tetragonal ordered In0.6Al0.4Sb in I-4m2, #119, neutral point defect V_{In} (site 1 of 2), 30-atom cell, μi = μi(pure element); r2SCAN; energy of formation 2.83 eV
MnPdO4 in P21/c, neutral Mn-on-Pd antisite, 36-atom cell, from the pure elements; r²SCAN+rVV10 (remark: doubtful: it includes the strain energy of another functional's geometry); energy of formation -4.72 eV
orthorhombic ordered In0.6Al0.4P0.4As0.6 in Imm2, #44, neutral point defect V_{As} (next to 2 Al and 2 In), 30-atom cell, μi = μi(pure element); WC (remark: doubtful: it includes the strain energy of another functional's geometry); energy of formation 3.00 eV
SrLaAgSe3 in Cmcm, neutral H interstitial, 36-atom cell, from the pure elements; r²SCAN-L (remark: doubtful: it includes the strain energy of another functional's geometry); energy of formation 1.94 eV
In4Ga4Se7Te in P1, neutral Se vacancy (site 7 of 7), 32-atom cell, from the pure elements; LDA (remark: doubtful: it includes the strain energy of another functional's geometry); energy of formation 2.54 eV
Au8CuIn2 in Immm, neutral Au-on-In antisite, 33-atom cell, from the pure elements; PBEsol; energy of formation 0.61 eV
trigonal BaCa4Sr2 in P3m1, #156, neutral point defect V_{Ba}, 28-atom cell, μi = μi(pure element); HSE06 (remark: doubtful: it includes the strain energy of another functional's geometry); energy of formation 0.78 eV
tetragonal ordered Ta0.5Nb0.5W3 in P4/mmm, #123, neutral point defect Nb_{Ta}, 32-atom cell, μi = μi(pure element); PBEsol; energy of formation 0.09 eV
VCuGa2 in P4/mmm, neutral Ga vacancy, 32-atom cell, from the pure elements; PBEsol (remark: doubtful); energy of formation 1.80 eV
Ba6Ni5O15 in R32, neutral Ni vacancy (site 1 of 3), 26-atom cell, from the pure elements; r2SCAN; energy of formation 4.20 eV
trigonal HgS6Zn5 in P3m1, #156, neutral point defect V_{Zn} (site 3 of 5), 36-atom cell, μi = μi(pure element); PBEsol; energy of formation 3.97 eV
orthorhombic ordered Sc0.5In0.5N in Pmmm, #47, neutral point defect V_{N} (next to 6 Sc), 24-atom cell, μi = μi(pure element); PET-OMAD-S (machine-learned potential); energy of formation 4.14 eV
monoclinic CdPb6S8Sn in P2/m, #10, neutral point defect V_{S} (next to 5 Pb and 1 Sn), 32-atom cell, μi = μi(pure element); HSE06 (remark: doubtful: it includes the strain energy of another functional's geometry); energy of formation 2.17 eV
orthorhombic C5GeSi6 in C222, #21, neutral point defect C_{i}, 72-atom cell, μi = μi(pure element); PET-MAD-S 1.6 (machine-learned potential); energy of formation 4.48 eV
tetragonal Mg5Si3Sr2 in P4mm, #99, neutral point defect H_{i}, 30-atom cell, μi = μi(pure element); TM (remark: doubtful: it includes the strain energy of another functional's geometry); energy of formation -0.34 eV
cubic Laves phase lanthanum dialuminide, neutral point defect N_{i}, supercell size: 24 atoms, chemical potential limit: Al-rich; LDA (remark: doubtful: it includes the strain energy of another functional's geometry); energy of formation -1.48 eV
tetragonal Al2GaZr in P4/mmm, #123, neutral point defect V_{Al}, 32-atom cell, μi = μi(pure element); MACE-MPA-0 (machine-learned potential); energy of formation 0.79 eV
tetragonal AgCu6Ir in P4/mmm, #123, neutral point defect Cu_{Ag}, 32-atom cell, μi = μi(pure element); HSE06 (remark: doubtful: it includes the strain energy of another functional's geometry); energy of formation -0.25 eV
NbSi4C5 in R3m, neutral Si-on-Nb antisite, 40-atom cell, from the pure elements; PBEsol; energy of formation -0.67 eV
Cd5B3O9F in Cm, neutral O vacancy (site 1 of 5), 36-atom cell, from the pure elements; HSE06 (remark: doubtful: it includes the strain energy of another functional's geometry); energy of formation 4.59 eV
trigonal P2Pd2Zr in P-3m1, #164, neutral point defect C_{i}, 30-atom cell, μi = μi(pure element); vdW-DF2 (remark: doubtful: it includes the strain energy of another functional's geometry); energy of formation 3.23 eV
rhombohedral BiPt2Se3 in R-3m, #166, neutral point defect V_{Bi}, 48-atom cell, μi = μi(pure element); GAM (remark: doubtful: it includes the strain energy of another functional's geometry); energy of formation -1.05 eV
tetragonal Ca2CuGa4Ni3 in P-4m2, #115, neutral point defect V_{Ni} (4-fold site), 30-atom cell, μi = μi(pure element); LDA (remark: doubtful: it includes the strain energy of another functional's geometry); energy of formation 0.79 eV
cubic AlFeNiTi in F-43m, #216, neutral point defect V_{Al}, 32-atom cell, μi = μi(pure element); PBEsol; energy of formation 3.68 eV
GaAl2Sb3 in P2, neutral Ga vacancy, 24-atom cell, from the pure elements; PET-OMat-S (machine-learned potential); energy of formation 2.32 eV
orthorhombic manganese aluminum germanide in Pnma, #62, neutral point defect Mn_{Ge}, 24-atom cell, μi = μi(pure element); PBEsol (remark: doubtful); energy of formation 1.22 eV
tetragonal Co4P2Zr in P4_2/mnm, #136, neutral point defect V_{Zr}, 28-atom cell, μi = μi(pure element); LDA (remark: doubtful: it includes the strain energy of another functional's geometry); energy of formation 4.31 eV
Ti4V2C3N3 in P4mm, neutral V vacancy (next to 5 C and 1 N), 48-atom cell, from the pure elements; r²SCAN+D3(BJ)-ATM; energy of formation 5.08 eV
W2MoS4Te2, neutral Mo-on-Te antisite (next to 1 Mo and 2 W) in a sheet, 27-atom cell, from the pure elements; HSE06 (remark: doubtful: it includes the strain energy of another functional's geometry); energy of formation 3.97 eV
orthorhombic ordered In0.25Ga0.75P0.75As0.25 in Amm2, #38, neutral point defect V_{As}, 32-atom cell, μi = μi(pure element); HSE06 (remark: doubtful: it includes the strain energy of another functional's geometry); energy of formation 3.93 eV
Y2ZrO5 in C2/c, neutral Y interstitial, 32-atom cell, from the pure elements; PBEsol; energy of formation 3.16 eV
tetragonal CdF6K2Na in I4/m, #87, neutral point defect V_{F} (4-fold site), 30-atom cell, μi = μi(pure element); r²SCAN+SOC; energy of formation 0.59 eV